DFT results

Within PBEsol, Y substituting for Ba (10-fold site) in Ba3AlO5 in I4/mcm (1 in 24) is found to have a substitution energy E$_{sub}$ of -2.50 eV.